Simulation summary

r2SCAN+rVV10 predicts that the reaction In-O + HBr → In-Br + H-O of one molecule with one In-O bond in non-crystalline InGaZnO₄ (at one 2.09 Å bond picked for a low transition state, with the attacked In bonded to 5 O, and the leaving O to 1 Zn and 2 In at angles of 93° and 132° to the bond, in the product) (remark: a learned potential made the glass; other bonds change too; the molecule falls apart with no barrier) has a Bader charge of the attacked In of 1.88 e, a Bader charge of the leaving O of -1.27 e, a Bader charge of the molecule's Br of -0.61 e and a Bader charge of the transferred H of 0.60 e.
HSE06-D3(BJ)//r2SCAN+rVV10 gives the etch step (*Ge)2(*SiH)Ge• + HBr(g) → (*Ge)2(*SiH)GeBr + H(g) (the dangling bond taking Br from HBr) on Si0.5Ge0.5(100)-(2×1), with one H on each dimer atom (1.22 nm² cell) (remark: this method missed its lab check on barriers; a lower path may exist; no saddle was found; one random arrangement of the alloy; semilocal DFT tends to lower or remove radicals' barriers) an activation barrier (from the adsorbed state) of 0.80 eV.
PBEsol on HSE06 geometries predicts that Hf on Si's site next to Hf on Si's site in α-quartz SiO2 (space group P3221) (charge -1, spin 1/2, about C1 symmetry, nucleus: O with 1 Si at 1.59 Å and 1 Hf at 1.96 Å, 4.62 Å from the atom with the most spin) has an isotropic ¹⁷O hyperfine coupling a of -25.9 MHz, an axial ¹⁷O hyperfine coupling b (A∥ = a + 2b) of -3.32 MHz, a quadrupole coupling eQVzz/h of ¹⁷O of -2.65 MHz and a net spin on the atom (in its Voronoi cell) of 0.023 electrons.
optB88-vdW//rev-vdW-DF2 gives ScBr2 adsorbed on Sc/Si-terminated ScSi(010) (axes c < a < b) (remark: the same calculation in rev-vdW-DF2 missed its lab check) a formation energy (against Sc(s), HBr(g) and H2(g)) of -5.43 eV.
DFT-r2SCAN predicts that polar orthorhombic (Pca21) Hf₀.₅Zr₀.₅O₂ with Sr on 3.12% of the cation sites and compensating vacancies on 1.56% of the O sites ((111) film at -1% biaxial strain, one quasi-random Zr16Hf15SrO63 cell, uniform polarization reversal with oxygen crossing the cation planes, through Pbcm) (remark: not checked against measurements) has a switching barrier of 152.7 meV per formula unit, an energy of the reversed state relative to the start, with the dopants left in place of 0.5 meV per formula unit and a spontaneous polarization (half the charge switched along c) of 65.3 μC/cm².
HISS + transition-state theory with a kT/h prefactor predicts that an In dangling bond (backed by two P and one O) near the interface of Al2O3 on In-terminated InP(001) (0.5 Å into the InP from interface 1, the upper cation-terminated (001) face of InP against Al2O3, total charge 0, reaction: In• + HCl → In-Cl + H) (remark: one path at one site in one model; the released atom ends up bonded, not free; a higher saddle may be missing; not checked against measurements) has a log10 of the zero-point-corrected forward rate per second (at 125 °C) of 3.6 and a log10 of the zero-point-corrected forward rate per second (at 400 °C) of 7.6.
DFT-r2SCAN gives a Ga atom (neighbours O at 1.86, 1.88 and 1.92 Å; nearest metal Zn at 2.77 Å; 1.89 Å from the defect) with the most spin in its sphere at an O vacancy holding one H (charge 0; as H on metal; the missing O was bonded to 1 Ga and 2 Zn; nearest metals Zn at 1.6 Å, Ga at 1.9 Å, Zn at 1.9 Å, Ga at 3.3 Å and Ga at 3.4 Å) in amorphous Ga-Zn mixed oxide with a molar Ga-to-Zn ratio of 1:1 (remark: a learned potential made the glass; this form is never the stable one in HSE06) a net s spin on the atom (in its PAW sphere) of 0.156 electrons, a net p spin on the atom (in its PAW sphere) of 0.112 electrons and a net d spin on the atom (in its PAW sphere) of 0.004 electrons.
DFT-HSE06 predicts that Au on Si's site next to interstitial Cr in diamond cubic Si (space group Fd-3m) (net spin 2 μB at charge +1 and 3 μB at charge 0) (remark: may be a broken-symmetry spin state) has a transition level above valence band (+1/0) of 0.24 eV and a transition level below conduction band (+1/0) of 0.90 eV.
rev-vdW-DF2 predicts that an ordered monolayer of the phosphonic acid C4H11O3P (R-PO(OH)2 → RPO3H* + H*, R = butyl, H* on a surface anion) on bare (100) surface of MgO (3.79 molecules per nm², 1 per cell) (remark: this kind of calculation missed its lab check; such changes were mostly too negative) has a change in work function on coating (the step in the vacuum level, with no band bending) of 1.00 eV.
PBEsol on HSE06 geometries predicts that the lanthanum–vacancy complex (LaHf–VO) in HZO (HfZrO₄) (space group Pc) (polar orthorhombic phase, Hf and Zr in alternate (001) planes, charge +2, spin 1/2, on the O site with 2 Hf and 1 Zr at a mean 2.11 Å, about C1 symmetry, nucleus: Hf with 7 O at 2.09 to 2.20 Å, 2.14 Å from the atom with the most spin) (remark: the defect's images may have set the spin's place; the isotropic part lacks core polarization) has an isotropic ¹⁷⁷Hf hyperfine coupling a of -14.0 MHz and an axial ¹⁷⁷Hf hyperfine coupling b (A∥ = a + 2b) of -0.43 MHz.
r2SCAN+rVV10 gives a nearest-neighbor C_S–C_S pair on opposite sides of a free-standing 2H-WS₂ monolayer (remark: such values missed their lab check) a transition level above valence band (+1/0) of -0.23 eV, a transition level below conduction band (+1/0) of 2.20 eV, a transition level relative to the vacuum level (+1/0) of -6.18 eV, a transition level above valence band (0/-1) of 0.95 eV, a transition level below conduction band (0/-1) of 1.02 eV and a transition level relative to the vacuum level (0/-1) of -5.00 eV.
DFT-r2SCAN gives an O atom (bonded to 1 In, 1 Ga and 1 Zn; 2.44 Å from the defect) at interstitial H (charge -1; as H on metal; nearest metals Ga at 1.6 Å, Ga at 1.8 Å, Ga at 2.8 Å, In at 3.0 Å and Ga at 3.2 Å) in amorphous mixed oxide of indium, gallium and zinc in the atomic proportions 1:2:1 (remark: not checked against measurements; a learned potential made the glass; usually not the lowest form at this charge; without the cell's charged background, about 0.2 eV higher per unit of positive charge; with the core hole its sign may differ) an initial-state O 1s binding-energy shift (relative to its element's mean in the defect-free film) of -0.20 eV and an initial-state O 1s binding-energy shift (relative to the same atom without the defect) of -0.29 eV.